Task: estimate the r2SCAN on r2SCAN+rVV10 geometries result for a surface Ta atom (bonded to 5 N, and to N of the adsorbate; 0.5 Å below the adsorbate-free surface's top heavy atom) beside intact adsorbed N2 on TaN(100) (cubic, clean, distorted) (at a coverage of 0.65/nm²) (remark: the thin slab distorts; the surface is metastable, as it has a lower form).
Answer: ground-state QTAIM charge of Ta 1.88 e and Bader charge on Ta in the core-hole state, including the charge of the hole 1.44 e